Calculated properties

Compound & Symmetry & Method & Result \\
\hline
SrPtSb2 & No. 11 & r2SCAN+rVV10 & interband ε2 (0.5 eV) 63; interband ε2 (0.75 eV) 36; interband ε2 (1 eV) 22; interband ε2 (1.25 eV) 15; interband ε2 (1.5 eV) 14; interband ε2 (2 eV) 12 \\
Sc8Se & No. 189 & r2SCAN meta-GGA & interband ε2 (3 eV) 9.1; interband ε2 (5 eV) 5.4 \\
MgCuAu4Zn2 & R-3m & r2SCAN meta-GGA & interband ε2 (3 eV) 7.3; interband ε2 (5 eV) 4.3 \\
Y2RhSb & P21/m & r2SCAN meta-GGA & interband ε2 (0.5 eV) 23; interband ε2 (0.75 eV) 25; interband ε2 (1 eV) 28; interband ε2 (1.25 eV) 25; interband ε2 (1.5 eV) 23; interband ε2 (2 eV) 17 \\
TaRu2Au & P4/mmm & r2SCAN meta-GGA & interband ε2 (3 eV) 31; interband ε2 (5 eV) 11 \\
NiRh4CuIn2 & No. 123 & r2SCAN meta-GGA & interband ε2 (0.5 eV) 44; interband ε2 (0.75 eV) 47; interband ε2 (1 eV) 35; interband ε2 (1.25 eV) 35; interband ε2 (1.5 eV) 29; interband ε2 (2 eV) 21 \\
Sr6AgZn5 & No. 65 & r2SCAN meta-GGA & interband ε2 (3 eV) 4.8; interband ε2 (5 eV) 4.6 \\
CuAu6Sn & P4/mmm & r2SCAN meta-GGA & interband ε2 (0.5 eV) 122; interband ε2 (0.75 eV) 46; interband ε2 (1 eV) 22; interband ε2 (1.25 eV) 13; interband ε2 (1.5 eV) 11; interband ε2 (2 eV) 12 \\